First-principles data

a Fe3Mn(110) slab in P4/mmm (d_slab = 7.8 Å) was studied in PET-OMat-S (machine-learned potential), where its surface energy equals 2.50 J/m2.

A sheet of LiH2N in C2/c (3 layers) was studied in HSE06+D3, where its mean spacing of the layers equals 5.150 Å.

D022 TaPd3 in I4/mmm was studied in HLE17, where its density of states within about 0.4 eV of the Fermi level equals 0.512 states/eV per atom.

Substitutional selenium on the fluorine site (Se_F) (next to 1 Hf and 1 Li) in HfCaLi2F8 in I-4 (1 in every 32 substituted) was studied in MS-PBEl, where its net spin moment of the cell equals 1 μB and its largest spin moment on one atom equals 0.528 μB.

Within PET-OMat-S+D3(BJ) (machine-learned potential), PtHf2Se4Te2 in Cm is found to have a volume of 24.5 Å³/atom.

The (110) surface of ScZrRuIn in P4mm (6.8 Å film) was studied in r²SCAN+SOC, where its theoretical band gap equals 0.00 eV.

Neutral antisite indium on the palladium sublattice (In_Pd) (site 1 of 4) in In2CuPd9 in P4/mmm (24 atoms per supercell, pure elements as reference) was studied in WC (remark: doubtful: it includes the strain energy of another functional's geometry), where its formation energy equals -1.56 eV.

The (001) surface of tin(IV) oxide (SnO2) in Pnma (d_slab = 16.9 Å) was studied in HSE06, where its surface energy equals 0.84 J/m2.

Neutral antisite zinc on the gold sublattice (Zn_Au) (15-fold site) in Zn6Au6Ca in P6/mmm (39 atoms per supercell, pure elements as reference) was studied in r2SCAN, where its formation energy equals 0.08 eV.

an AlNiRuMg(110) slab in F-43m (d_slab = 12.6 Å) was studied in MVS, where its theoretical band gap equals 0.00 eV.

Within PBEsol, a neutral nickel vacancy (V_Ni) in nickelous oxide (NiO) in Fm-3m (calculated in a cell of 32 atoms) (remark: not the ground state) is found to have a density of states within about 0.4 eV of the Fermi level of 0.854 states/eV per atom, a spin polarisation near the Fermi level of -16.31 %, a net spin moment of the cell of 11.99 μB and a largest spin moment on one atom of 0.812 μB.

Within r²SCAN+SOC, the (001) surface of Ir2Si in Pnma (7.6 Å film) is found to have a surface energy of 2.11 J/m2.